ScInZn2Rh2O8 in C2/m by r2SCAN meta-GGA -> energy of formation -1.81 eV/atom
monoclinic SnIn2 in #12 by SG4 -> energy of formation -0.04 eV/atom